## (100)-oriented freestanding β-Ga2O3 (C2/m) film 6 cation layers thick, indexed on a 12.2 × 3.0 × 5.8 Å cell, 2×1 cell, with 2 × (O replaced by NH) on each face per 35 Å² cell
r2SCAN on r2SCAN+rVV10 geometries results
remark: not checked against measurements
surface energy (mean of both faces, relative to the crystal and free NH3 and H2O at 0 K): 1.1 J/m2
energy relative to the bulk β (C2/m) phase and free NH3 and H2O at 0 K: 195.8 meV per cation
reaction energy relative to the bare film per O replaced by NH, with NH3 consumed and H2O released (negative if favorable): 0.431 eV

## free-standing (110) slab of monoclinic (P21/c) ZrO2 with 8 cation layers, each surface carrying 4 added H2O per 39 Å²
r2SCAN on r2SCAN+rVV10 geometries results
remark: the same calculation in r2SCAN+rVV10 missed its lab check
surface energy (mean of both faces, relative to the crystal and free H2O at 0 K): -0.6 J/m2
integral adsorption energy per H2O, starting from the uncovered film (negative for exothermic uptake): -1.271 eV

## unsupported 6-cation-layer Hf0.5Zr0.5O2 (110) slab cleaved from the tetragonal P42/nmc phase, indices based on a 3.6 × 3.6 × 5.2 Å unit cell, layered Hf/Zr ordering, 1 adsorbed HF per face, 26 Å² surface cell
one-shot HSE06 on r2SCAN+rVV10 orbitals and geometries results
remark: not checked against measurements; it may have no barrier to the lower form; only metastable
surface energy (mean of both faces, relative to the crystal and free HF at 0 K): 0.5 J/m2
E − E_ref (ref.: bulk monoclinic P21/c with isolated HF at 0 K): 255.1 meV per cation
integral adsorption energy per HF, starting from the uncovered film (negative for exothermic uptake): -2.192 eV

## titanium silicide (Ti5Si3) (P6_3/mcm, hexagonal), (10-10) slab, outer planes as cut: Ti2/Ti2/Si2/Si2 at depths of 0.0/0.5/0.9/2.3 Å
optB88-vdW//rev-vdW-DF2 results
remark: not checked against measurements
surface energy (at mid-range chemical potentials): 2.5 J/m2

## free-standing (001) slab of monoclinic (P21/c) HfO2 with 6 cation layers, exchange of one O for 2 F on both faces, 2 per face per 26 Å² cell
r2SCAN+rVV10 results
remark: not checked against measurements
surface energy (mean of both faces, relative to the crystal and free HF and H2O at 0 K): -0.9 J/m2
relative energy (references: monoclinic P21/c bulk, free HF and free H2O, 0 K): -257.8 meV per cation
total-energy change per oxygen atom of the bare film replaced by 2 F, with uptake of HF and release of H2O (exothermic if negative): -2.446 eV
magnitude of the vacuum-level offset between the two faces: 0.00 eV
ionisation energy minus that of the adsorbate-free film (taken from the bulk valence band edge, mean of both sides): 1.71 eV

## CuAl intermetallic (C2/m, monoclinic), (001) slab, outer planes as cut: Cu/Cu/Al/Al at depths of 0.0/0.1/1.3/1.5 Å, axes: 12.1 × 4.1 × 6.9 Å
RPBE//rev-vdW-DF2 results
remark: not checked against measurements
surface energy (at mid-range chemical potentials): 1.4 J/m2

## zirconium silicide (ZrSi2) (Cmcm, orthorhombic), (011) slab, outer planes as cut: Zr/Si/Si/Zr at depths of 0.0/0.2/0.6/0.8 Å, axes: 3.7 × 14.8 × 3.7 Å
optB88-vdW//rev-vdW-DF2 results
remark: not checked against measurements
surface energy (at mid-range chemical potentials): 1.8 J/m2

## 2-cation-layer brookite TiO2(111) slab in vacuum, bare slab, Miller indices for a 9.2 × 5.4 × 5.1 Å cell
one-shot HSE06 on r2SCAN+rVV10 orbitals and geometries results
remark: not checked against measurements
surface energy (mean of both faces): 0.9 J/m2